Q: What does r2SCAN give for V2Cu (Fmmm) (+0.8% biaxial strain in the (001) plane)?
A: The longest distance from V to its first shell of neighbours is 3.196 Å and the strain normal to the (001) plane is -0.782 %.

Task: estimate the HSE06 result for NaLiV2Se3S (C2/m) (-1.5% isotropic strain within the (001) plane).
Answer: longest distance from V to its first shell of neighbours 2.499 Å and strain normal to the (001) plane 0.725 %

Task: estimate the PBEsol result for VTe (Cmcm) (+1.2% [100] uniaxial strain).
Answer: longest distance from V to its first shell of neighbours 2.787 Å and mean transverse strain -0.463 %

Task: estimate the r2SCAN result for VP4 (C2/c) (+0.5% isotropic strain within the (100) plane).
Answer: longest distance from V to its first shell of neighbours 2.429 Å and strain normal to the (100) plane -0.233 %

Task: estimate the PBEsol result for V3Se4 (P-1) (-1.5% [001] uniaxial strain).
Answer: longest distance from V to its first shell of neighbours 2.773 Å and mean transverse strain 0.411 %

Q: What does PBEsol give for VFeRhPt (Pmmm) (at a pressure of 12 GPa) (remark: doubtful)?
A: The longest distance from V to its first shell of neighbours is 2.627 Å and the change in volume is -4.439 %.

Q: What does r2SCAN give for YScTi2V2Ir4 (C222) (-3% isotropic strain within the (001) plane)?
A: The longest distance from V to its first shell of neighbours is 2.458 Å and the strain normal to the (001) plane is 3.511 %.

Q: What does r2SCAN give for VWGe4 (C2/m) (-1.6% isotropic strain within the (100) plane)?
A: The longest distance from V to its first shell of neighbours is 2.798 Å and the strain normal to the (100) plane is 0.811 %.

Q: What does r2SCAN give for VTiSi4 (F222) (+3% biaxial strain in the (001) plane)?
A: The longest distance from V to its first shell of neighbours is 2.814 Å and the strain normal to the (001) plane is -0.991 %.

Q: What does r2SCAN give for Nb3VAs4Te4 (C2) (at a pressure of 2 GPa)?
A: The longest distance from V to its first shell of neighbours is 3.098 Å and the change in volume is -2.353 %.

Task: estimate the r2SCAN result for TiVGe2 (Pmm2) (+3% isotropic strain within the (100) plane).
Answer: longest distance from V to its first shell of neighbours 2.979 Å and strain normal to the (100) plane -2.659 %

Task: estimate the PBEsol result for VPd3 (Fmmm).
Answer: longest distance from V to its first shell of neighbours 2.713 Å

Q: What does r²SCAN+D3(BJ) give for PtV2S6 (C2/m) (-2% [010] uniaxial strain)?
A: The longest distance from V to its first shell of neighbours is 2.483 Å and the mean transverse strain is 0.373 %.

Q: What does r²SCAN+D3(BJ) give for W2V2S5Te3 (Pm) (-1.5% biaxial strain in the (100) plane)?
A: The longest distance from V to its first shell of neighbours is 2.393 Å and the strain normal to the (100) plane is 0.431 %.

Task: estimate the r2SCAN result for VPd5 (Cmmm).
Answer: longest distance from V to its first shell of neighbours 2.752 Å

Q: What does r2SCAN give for V4AlB5 (Amm2) (at a pressure of 1.5 GPa)?
A: The longest distance from V to its first shell of neighbours is 2.370 Å and the change in volume is -0.666 %.

Task: estimate the r2SCAN result for VW2Si6 (Immm).
Answer: longest distance from V to its first shell of neighbours 2.570 Å

Q: What does r2SCAN give for CV2 (Pbcn) (-2% [100] uniaxial strain)?
A: The longest distance from V to its first shell of neighbours is 2.036 Å and the mean transverse strain is 0.539 %.

Q: What does r²SCAN+D3(BJ) give for V2ReS6 (Cm) (-1.5% uniaxial strain along [010])?
A: The longest distance from V to its first shell of neighbours is 2.341 Å and the mean transverse strain is 0.333 %.

Task: estimate the r2SCAN result for VPSe (Immm) (+2.25% biaxial strain in the (001) plane).
Answer: longest distance from V to its first shell of neighbours 2.794 Å and strain normal to the (001) plane -1.308 %

Q: What does HSE06 give for TlVF8 (Amm2) (-1% uniaxial strain along [001])?
A: The longest distance from V to its first shell of neighbours is 1.952 Å and the mean transverse strain is 0.416 %.

Q: What does r2SCAN give for CaVCrB6 (Imm2)?
A: The longest distance from V to its first shell of neighbours is 2.228 Å.

Q: What does PBEsol give for VCo4Ga3 (Cmcm) (at a pressure of 10 GPa)?
A: The longest distance from V to its first shell of neighbours is 2.442 Å and the change in volume is -4.237 %.

Q: What does r2SCAN give for CaV2O6 (C2/m) (-2.4% isotropic strain within the (001) plane)?
A: The longest distance from V to its first shell of neighbours is 2.017 Å and the strain normal to the (001) plane is 2.202 %.